Task: estimate the transition-state theory on rev-vdW-DF2//r2SCAN+rVV10 result for the reaction O-H* + RuO4 → O-RuO3(OH)* at a full inhibitor layer of benzotriazole (bound by benzotriazole + OH* → C6H4N3* + H2O; 2.1 per nm²), less one molecule per cell, on amorphous SiO2 with 4.1 OH per nm² (1.45 nm² cell, gas at 10 Pa) (remark: not checked against measurements; one patch of a glass that a learned potential made; the product can fall back, so it assumes a further step that takes 1 s; the reference layer relaxed to a lower form; the slab has a lower form; with estimated vibrations).
Answer: base-10 logarithm of the per-site net rate in s⁻¹ at 150 °C, assuming no competing reactions -21.1, base-10 logarithm of the per-site net rate in s⁻¹ at 250 °C, assuming no competing reactions -19.4 and base-10 logarithm of the per-site net rate in s⁻¹ at 350 °C, assuming no competing reactions -18.2

Q: What does transition-state theory on HSE06-D3(BJ)//r2SCAN+rVV10 give for the reaction O-[C3H9Si]* + Ru(EtCp)2 → O-Ru(EtCp)* + [C3H9Si]EtCp (Ru(EtCp)2 = bis(ethylcyclopentadienyl)ruthenium) at a full inhibitor layer of (dimethylamino)trimethylsilane (bound by SiMe3(NMe2) + H* → SiC3H9* + C2H7N; 2.0 per nm²) on β-phase Si3N4(0001) covered by 6.0 OH and 6.0 NH per nm² (1.50 nm² supercell, gas pressure 10 Pa) (remark: not checked against measurements; from a constrained structure, not a true saddle; the final products' energy is unknown; the slab has a lower form; with estimated vibrations)?
A: The base-10 logarithm of the per-site net rate in s⁻¹ at 150 °C, assuming no competing reactions is -59.8, the base-10 logarithm of the per-site net rate in s⁻¹ at 250 °C, assuming no competing reactions is -48.6 and the base-10 logarithm of the per-site net rate in s⁻¹ at 350 °C, assuming no competing reactions is -41.0.

Task: estimate the transition-state theory on r2SCAN+rVV10 result for the reaction RuO4 → RuO3* + O* at a full inhibitor layer of aniline (bound by aniline → C6H6N* + ½ H2; 5.4 per nm²) on clean (111) surface of copper (1.48 nm² supercell, gas pressure 10 Pa) (remark: not checked against measurements; from a constrained structure, not a true saddle; the final products' energy is unknown; the top may be a constrained point on the way into the layer; with estimated vibrations).
Answer: base-10 logarithm of the per-site net rate in s⁻¹ at 150 °C, assuming no competing reactions -35.2, base-10 logarithm of the per-site net rate in s⁻¹ at 250 °C, assuming no competing reactions -28.4 and base-10 logarithm of the per-site net rate in s⁻¹ at 350 °C, assuming no competing reactions -23.7

Q: What does transition-state theory on rev-vdW-DF2//r2SCAN+rVV10 give for the reaction Ru(tmm)(CO)3 → Ru(tmm)(CO)2* + CO (Ru(tmm)(CO)3 = tricarbonyl(trimethylenemethane)ruthenium) at a full inhibitor layer of acetic acid (bound by AcOH + OH* → C2H3O2* + H2O; 5.7 per nm²) on model of the native oxide film on cobalt, wurtzite CoO(0001) with bridging OH at a surface density of 5.7 nm⁻² (1.40 nm² supercell, gas pressure 10 Pa) (remark: not checked against measurements; from a constrained structure, not a true saddle; the final products' energy is unknown; this method nearly closes the oxide's gap; with estimated vibrations)?
A: The base-10 logarithm of the per-site net rate in s⁻¹ at 150 °C, assuming no competing reactions is -61.5, the base-10 logarithm of the per-site net rate in s⁻¹ at 250 °C, assuming no competing reactions is -49.9 and the base-10 logarithm of the per-site net rate in s⁻¹ at 350 °C, assuming no competing reactions is -41.9.

Task: estimate the transition-state theory on optB88-vdW//r2SCAN+rVV10 result for the reaction [C4H10O3P]H* + HfCl4 → [C4H10O3P]HfCl3* + HCl at a full inhibitor layer of butylphosphonic acid (bound by BuPO3H2 + OH* → PC4H10O3* + H2O; 3.3 per nm²) on amorphous HfO2 with 6.7 OH per nm² (1.19 nm² cell, gas at 10 Pa) (remark: not checked against measurements; an unconfirmed saddle; one patch of a glass that a learned potential made; the separated products may be too high; with estimated vibrations).
Answer: base-10 logarithm of the per-site net rate in s⁻¹ at 150 °C, assuming no competing reactions 4.2, base-10 logarithm of the per-site net rate in s⁻¹ at 250 °C, assuming no competing reactions 4.1 and base-10 logarithm of the per-site net rate in s⁻¹ at 350 °C, assuming no competing reactions 4.1

Task: estimate the transition-state theory on r2SCAN+rVV10 result for the reaction [C2H3O2]* + HfCp2Me2 → Me* + [C2H3O2]Hf(C5H5)2Me* (HfCp2Me2 = bis(cyclopentadienyl)dimethylhafnium) at a full inhibitor layer of acetic acid (bound by AcOH → C2H3O2* + ½ H2; 7.4 per nm²), less one molecule per cell, on clean (110) surface of tungsten (1.48 nm² supercell, gas pressure 10 Pa) (remark: not checked against measurements; from a constrained structure, not a true saddle; the final products' energy is unknown; with estimated vibrations).
Answer: base-10 logarithm of the per-site net rate in s⁻¹ at 150 °C, assuming no competing reactions -41.5, base-10 logarithm of the per-site net rate in s⁻¹ at 250 °C, assuming no competing reactions -34.4 and base-10 logarithm of the per-site net rate in s⁻¹ at 350 °C, assuming no competing reactions -29.5

Q: What does transition-state theory on HSE06-D3(BJ)//r2SCAN+rVV10 give for the reaction [C6H6N]* + MoCl5 → Cl* + [C6H6N]MoCl4 at a full inhibitor layer of aniline (bound by aniline + OH* → C6H6N* + H2O; 2.7 per nm²) on amorphous TiO2 surface with an OH density of 4.1 nm⁻² (1.46 nm² supercell, gas pressure 10 Pa) (remark: not checked against measurements; from a constrained structure, not a true saddle; in the adsorbed product the ligand only bridges to the surface; its electronic state is in doubt; one patch of a glass that a learned potential made; the products lie above the transition state; with estimated vibrations)?
A: The base-10 logarithm of the per-site net rate in s⁻¹ at 250 °C, assuming no competing reactions is 4.1, the base-10 logarithm of the per-site net rate in s⁻¹ at 400 °C, assuming no competing reactions is 4.1 and the base-10 logarithm of the per-site net rate in s⁻¹ at 550 °C, assuming no competing reactions is 4.0.

Task: estimate the transition-state theory on r2SCAN+rVV10 result for the reaction Ge-H* + SiH4 → Ge-SiH3* + H2 on Ge(100)-(2×1), with one H on each dimer atom (1.28 nm² cell, gas at 10 Pa) (remark: this method missed its lab check on sticking probabilities; other bonds change too).
Answer: base-10 logarithm of the per-site net rate in s⁻¹ at 150 °C, assuming no competing reactions -17.6, base-10 logarithm of the per-site net rate in s⁻¹ at 250 °C, assuming no competing reactions -13.8, base-10 logarithm of the per-site net rate in s⁻¹ at 350 °C, assuming no competing reactions -11.1 and base-10 logarithm of the per-site net rate in s⁻¹ at 450 °C, assuming no competing reactions -9.2

Q: What does transition-state theory on optB88-vdW//r2SCAN+rVV10 give for the reaction Ru(chd)(CO)3 → Ru(chd)(CO)2* + CO* (Ru(chd)(CO)3 = tricarbonyl(1,3-cyclohexadiene)ruthenium) at a full inhibitor layer of butanal (bound by butanal → C4H7O* + ½ H2; 5.6 per nm²) on clean TiN (100) facet (1.78 nm² supercell, gas pressure 10 Pa) (remark: not checked against measurements; a structure isn't fully relaxed; from a constrained structure, not a true saddle; its electronic state is in doubt; the final products' energy is unknown; with estimated vibrations)?
A: The base-10 logarithm of the per-site net rate in s⁻¹ at 150 °C, assuming no competing reactions is -57.3, the base-10 logarithm of the per-site net rate in s⁻¹ at 250 °C, assuming no competing reactions is -46.9 and the base-10 logarithm of the per-site net rate in s⁻¹ at 350 °C, assuming no competing reactions is -39.8.

Task: estimate the transition-state theory on optB88-vdW//r2SCAN+rVV10 result for the reaction BuSH → SBu* + H* (by S-H scission; BuSH = butanethiol) on clean TiC (100) facet (1.21 nm² supercell, gas pressure 10 Pa) (remark: r2SCAN+rVV10 missed its lab check on sticking probabilities; the product can fall back, so it assumes a further step that takes 1 s).
Answer: base-10 logarithm of the per-site net rate in s⁻¹ at 150 °C, assuming no competing reactions 3.7, base-10 logarithm of the per-site net rate in s⁻¹ at 250 °C, assuming no competing reactions 0.4, base-10 logarithm of the per-site net rate in s⁻¹ at 350 °C, assuming no competing reactions -1.9 and base-10 logarithm of the per-site net rate in s⁻¹ at 450 °C, assuming no competing reactions -3.5

Q: What does transition-state theory on rev-vdW-DF2//r2SCAN+rVV10 give for the reaction O-[C4H12NSi]* + Ru(EtCp)2 → O-Ru(EtCp)* + [C4H12NSi]EtCp (Ru(EtCp)2 = bis(ethylcyclopentadienyl)ruthenium) at a full inhibitor layer of bis(dimethylamino)dimethylsilane (bound by SiMe2(NMe2)2 + H* → SiC4H12N* + C2H7N; 1.8 per nm²), less one molecule per cell, on amorphous Al2O3 with 7.2 OH per nm² (1.11 nm² cell, gas at 10 Pa) (remark: not checked against measurements; a higher saddle may lie on the way; from a constrained structure, not a true saddle; one patch of a glass that a learned potential made; the slab has a lower form; with estimated vibrations)?
A: The base-10 logarithm of the per-site net rate in s⁻¹ at 150 °C, assuming no competing reactions is -39.4, the base-10 logarithm of the per-site net rate in s⁻¹ at 250 °C, assuming no competing reactions is -32.0 and the base-10 logarithm of the per-site net rate in s⁻¹ at 350 °C, assuming no competing reactions is -27.2.

Task: estimate the transition-state theory on r2SCAN+rVV10 result for the reaction Ru(EtCp)(NC4H4) → Ru(EtCp)* + NC4H4* (Ru(EtCp)(NC4H4) = (ethylcyclopentadienyl)(pyrrolyl)ruthenium) at a full inhibitor layer of bis(dimethylamino)dimethylsilane (bound by SiMe2(NMe2)2 → SiC6H17N2* + ½ H2; 1.9 per nm²), less one molecule per cell, on clean (0001) surface of ruthenium (1.57 nm² supercell, gas pressure 10 Pa) (remark: not checked against measurements; an unconfirmed saddle; with estimated vibrations).
Answer: base-10 logarithm of the per-site net rate in s⁻¹ at 150 °C, assuming no competing reactions -3.4, base-10 logarithm of the per-site net rate in s⁻¹ at 250 °C, assuming no competing reactions -0.3 and base-10 logarithm of the per-site net rate in s⁻¹ at 350 °C, assuming no competing reactions 0.8

Q: What does transition-state theory on HSE06-D3(BJ)//r2SCAN+rVV10 give for the reaction O-H* + RuCpEt(CO)2 → O-Ru(C5H5)(CO)2* + C2H6 (RuCpEt(CO)2 = dicarbonyl(cyclopentadienyl)(ethyl)ruthenium) on hydroxylated monoclinic ZrO2(-111), with 4.5 bridging OH per nm² (1.33 nm² cell, gas at 10 Pa) (remark: r2SCAN+rVV10 missed its lab check on sticking probabilities; the saddle may be that of another motion; with estimated vibrations)?
A: The base-10 logarithm of the per-site net rate in s⁻¹ at 150 °C, assuming no competing reactions is -10.5, the base-10 logarithm of the per-site net rate in s⁻¹ at 250 °C, assuming no competing reactions is -8.7, the base-10 logarithm of the per-site net rate in s⁻¹ at 350 °C, assuming no competing reactions is -7.4 and the base-10 logarithm of the per-site net rate in s⁻¹ at 450 °C, assuming no competing reactions is -6.4.

Q: What does transition-state theory on optB88-vdW//r2SCAN+rVV10 give for the reaction Ru(tmm)(CO)3 → Ru(tmm)(CO)2* + CO* (Ru(tmm)(CO)3 = tricarbonyl(trimethylenemethane)ruthenium) at a full inhibitor layer of trimethoxy(propyl)silane (bound by Si(nPr)(OMe)3 → SiC6H15O3* + ½ H2; 1.8 per nm²) on bare Pt(111) (1.67 nm² cell, gas at 10 Pa) (remark: not checked against measurements; from a constrained structure, not a true saddle; the inhibitors move aside, over an unknown barrier; the product can fall back, so it assumes a further step that takes 1 s; the top may be a constrained point on the way into the layer; with estimated vibrations)?
A: The base-10 logarithm of the per-site net rate in s⁻¹ at 150 °C, assuming no competing reactions is -7.6, the base-10 logarithm of the per-site net rate in s⁻¹ at 250 °C, assuming no competing reactions is -8.7 and the base-10 logarithm of the per-site net rate in s⁻¹ at 350 °C, assuming no competing reactions is -9.5.

Q: What does transition-state theory on HSE06-D3(BJ)//r2SCAN+rVV10 give for the reaction pyridine → C5H5N(H)* (in which the surface's O-H bond parts, with what it took from the surface in brackets) on amorphous MoO3 with 4.1 OH per nm² (a model of molybdenum's native oxide) (1.46 nm² cell, gas at 10 Pa) (remark: r2SCAN+rVV10 missed its lab check on sticking probabilities; no saddle was found; one patch of a glass that a learned potential made; other bonds change too; the product can fall back, so it assumes a further step that takes 1 s)?
A: The base-10 logarithm of the per-site net rate in s⁻¹ at 150 °C, assuming no competing reactions is 4.5, the base-10 logarithm of the per-site net rate in s⁻¹ at 250 °C, assuming no competing reactions is 3.0, the base-10 logarithm of the per-site net rate in s⁻¹ at 350 °C, assuming no competing reactions is 0.5 and the base-10 logarithm of the per-site net rate in s⁻¹ at 450 °C, assuming no competing reactions is -1.2.

Q: What does transition-state theory on r2SCAN+rVV10 give for the reaction N-H* + Mo(NtBu)2(NMe2)2 → N-Mo(NtBu)(NHtBu)(NMe2)2* (Mo(NtBu)2(NMe2)2 = bis(tert-butylimido)bis(dimethylamido)molybdenum) on AlN(0001) with 75% of the surface Al atoms bearing NH2 and 25% bearing NH3 (1.00 nm² supercell, gas pressure 10 Pa) (remark: this method missed its lab check on sticking probabilities; a lower path may exist; crowded by its periodic images; the polar slab has an unscreened field; the product can fall back, so it assumes a further step that takes 1 s; the saddle may be that of another motion; with estimated vibrations)?
A: The base-10 logarithm of the per-site net rate in s⁻¹ at 150 °C, assuming no competing reactions is -26.9, the base-10 logarithm of the per-site net rate in s⁻¹ at 250 °C, assuming no competing reactions is -25.4, the base-10 logarithm of the per-site net rate in s⁻¹ at 350 °C, assuming no competing reactions is -24.4 and the base-10 logarithm of the per-site net rate in s⁻¹ at 450 °C, assuming no competing reactions is -23.7.

Task: estimate the transition-state theory on optB88-vdW//r2SCAN+rVV10 result for the reaction O-H* + AlMe2(OiPr) → O-AlMe2* + iPrOH (AlMe2(OiPr) = isopropoxodimethylaluminium) on OH-covered Cu2O(100) (5.6 bridging OH per nm²), a model for native Cu oxide (1.43 nm² supercell, gas pressure 10 Pa) (remark: r2SCAN+rVV10 missed its lab check on sticking probabilities; includes a rearrangement of the surface).
Answer: base-10 logarithm of the per-site net rate in s⁻¹ at 150 °C, assuming no competing reactions 4.4, base-10 logarithm of the per-site net rate in s⁻¹ at 250 °C, assuming no competing reactions 4.3, base-10 logarithm of the per-site net rate in s⁻¹ at 350 °C, assuming no competing reactions 4.3 and base-10 logarithm of the per-site net rate in s⁻¹ at 450 °C, assuming no competing reactions 4.3